DFT results

[MS2] Si4C3Ge (Amm2, #38), Sb_Ge, substitution level 1/4 (remark: doubtful: it includes the strain energy of another functional's geometry): substitution energy = 2.0 eV